[PBEsol] In3Al2N2P3 (space group R3m), +1.2% uniaxial strain along [1-100] (remark: without LO-TO splitting): highest phonon wavenumber at q = 0 (without LO–TO splitting) = 682 1/cm
[r2SCAN+SOC] MoSe3Te3Zr2 (space group P3m1): calculated electronic band gap = 0.00 eV